Computed values

1. hexagonal PbGa$_{5}$Sr$_{5}$ (No. 187): DFT-PBEsol enthalpy of formation -0.5 eV/atom
2. tetragonal Co$_{2}$ZrY (No. 123): DFT-PBEsol enthalpy of formation -0.2 eV/atom
3. cubic Sc$_{3}$GeN (No. 221): r²SCAN+SOC enthalpy of formation -1.3 eV/atom
4. Hf3Zr3PdSb2 (P-62m): TPSS (remark: doubtful: it includes the strain energy of another functional's geometry) enthalpy of formation -0.6 eV/atom
5. ScAuPb5 (P4/mmm): hybrid DFT (HSE06) enthalpy of formation 0.0 eV/atom
6. CoNi4Pd3 (Cmmm): PET-OMat-S (machine-learned potential) enthalpy of formation 0.0 eV/atom
7. triclinic CuAg$_{2}$PO$_{4}$ (No. 1): SevenNet-l3i5 (machine-learned potential) enthalpy of formation -1.1 eV/atom
8. rhombohedral ZnNa$_{4}$P$_{2}$ (No. 166): DFT (r2SCAN) enthalpy of formation -0.5 eV/atom
9. tetragonal ZrK$_{2}$Cl$_{4}$Br$_{2}$ (No. 87): hybrid DFT (HSE06) enthalpy of formation -2.0 eV/atom
10. IrRe3 (Pm-3m): RPA@r²SCAN enthalpy of formation -0.1 eV/atom
11. triclinic Mo$_{4}$TaSe$_{10}$ (No. 1): r²SCAN+D3(BJ) enthalpy of formation -0.8 eV/atom
12. monoclinic HfCu$_{2}$Cs$_{2}$Se$_{4}$ (No. 5): MACE-MPA-0+D3(BJ) (machine-learned potential) enthalpy of formation -0.9 eV/atom